scalar-relativistic LDA gives an isolated pair of neutral Mn and Tc atoms (lowest electronic state found, classical scattering by the repulsive part of the potential, by centre-of-mass energy) (remark: not checked against measurements) a σ$_{m}$ at 100 eV of 3.49 Å², a σ$_{m}$ at 300 eV of 2.31 Å², a σ$_{m}$ at 1000 eV of 1.35 Å² and a σ$_{m}$ at 3000 eV of 0.709 Å². scalar-relativistic ωB97M-V gives an isolated pair of neutral La and Tl atoms (lowest electronic state found, classical scattering by the repulsive part of the potential, by centre-of-mass energy) (remark: not checked against measurements) a σ$_{m}$ at 100 eV of 6.24 Å², a σ$_{m}$ at 300 eV of 4.01 Å², a σ$_{m}$ at 1000 eV of 2.34 Å² and a σ$_{m}$ at 3000 eV of 1.31 Å².